{"formula": "Ba4Pt", "sg": "Cmce", "xc": "r2SCAN+rVV10", "D(E_F) [per eV per atom]": 0.55}